Compound; Symmetry; System; Method; Remark; Result; measured
Na2In2S3; C2/m; -; PBE; -; formation energy from the elements -0.83 eV per atom; -
LiInTe2; I-42d; on the lattice of LiGaTe2; PBEsol; -; "elastic stiffness c13 37.94 GPa; elastic stiffness c33 45.08 GPa; elastic stiffness c44 14.39 GPa; νH 0.399; polycrystalline longitudinal sound velocity 3.104 km s⁻¹; polycrystalline transverse sound velocity 1.271 km s⁻¹"; -
Al4TeSe2S; #156; applied [1-100]–[11-20] shear of +0.75%; PET-MAD-S 1.6+D3(BJ) (machine-learned potential); -; "energy difference ΔE with respect to the unstrained lattice 0.103 meV per atom; σ_shear 0.215 GPa"; -
double perovskite RuYbBa2O6; -; -; MACE-MPA-0 (machine-learned potential); -; cell volume per atom 14.7 Å^3/atom; -
Ge4S3Se; -; two-dimensional crystal; HSE06; -; ionization energy 4.91 eV; -
Ti2SrSnO6; #99; -; PBEsol; doubtful; hole conductivity effective mass (directional harmonic mean) 0.731 m0; -
Au9Ag2CuIn3; P3m1; -; PBEsol; -; density of states within about 0.4 eV of the Fermi energy 0.330 states/eV per atom; -
In3Pt2Sc; #160; -; PET-OMat-S (machine-learned potential); without LO-TO splitting; highest-frequency Γ mode without LO–TO splitting 187 cm-1; -
3R-molybdenum ditelluride; -; -; GW (G₀W₀@PBE); -; theoretical energy band gap 1.00 eV; MoTe2 (phase not stated): band gap = 1.0 eV (approximate)
ZrLi2TeO6; #146; -1.6% isotropic strain within the (0001) plane; LDA+SOC; doubtful; hole conductivity effective mass (directional harmonic mean) 2.696 m0; -
Ge2HfSiN4O2; #1; -1% uniaxial strain parallel to [010]; PBE; -; "distance from Ge to its farthest first-shell neighbor 1.883 Å; strain averaged over the two transverse directions 0.293 %"; -
SnGeS2Se2; -; two-dimensional crystal, uniaxially strained by +1% along a shortest lattice vector; HSE06@PBE; -; ionization energy 6.43 eV; -
OsK2Cl5Br; #107; -3% isotropic strain within the (001) plane; SevenNet-l3i5 (machine-learned potential); -; cell volume per atom 28.0 Å^3/atom; -
Sn2SeTe; Pmc21; -; PBEsol; -; formation energy from the elements -0.33 eV per atom; -
Sb4SeS; #164; -; r²SCAN+D3(BJ); doubtful; density of states within about 0.4 eV of the Fermi energy 0.411 states/eV per atom; -
Pb6Sn3Si; #160; -; PET-OMAD-S (machine-learned potential); -; lowest Γ-point phonon frequency excluding acoustic modes (imaginary reported as negative) 14.66 cm-1; -
Zr2SiGeO8; #47; -; PBEsol; -; formation energy from the elements -2.69 eV per atom; -
WTaC2; #166; +2.4% uniaxial strain parallel to [1-100]; rev-vdW-DF2; doubtful: the k-mesh, or the interpolation on it, may be too coarse; density of states within about 0.2 eV of the Fermi energy 0.390 states/eV per atom; -
CeRbOSe; #25; +3.6% isotropic strain within the (001) plane; PBEsol; -; "distance from O to its farthest first-shell neighbor 2.196 Å; strain perpendicular to the (001) plane -5.016 %"; -
Ga3B3N5As; P3m1; -; rev-vdW-DF2; -; density of states within about 0.4 eV of the Fermi energy 0.108 states/eV per atom; -
Ga3P2As; #119; -; MACE-MPA-0 (machine-learned potential); -; "modulus of rigidity (Hill average) 41.86 GPa; VRH Young's modulus 106.5 GPa; elastic stiffness c11 139.6 GPa; elastic stiffness c12 36.89 GPa; elastic stiffness c13 57.64 GPa; elastic stiffness c33 116.7 GPa"; -
AuCs3S; #194; -; PBE; doubtful: it includes the strain energy of another functional's geometry; formation energy from the elements -0.64 eV per atom; -
TaSbO5; #107; -; PBEsol; -; "lowest Γ-point phonon frequency excluding acoustic modes (imaginary reported as negative) -149.7 cm-1; mean electronic dielectric constant ε∞ 3.559"; -
full-Heusler AlFeCo2; -; +1.5% uniaxial strain parallel to [001]; PBE; doubtful; "density of states within about 0.2 eV of the Fermi energy 0.256 states/eV per atom; DOS spin polarization near EF 70.52 %"; -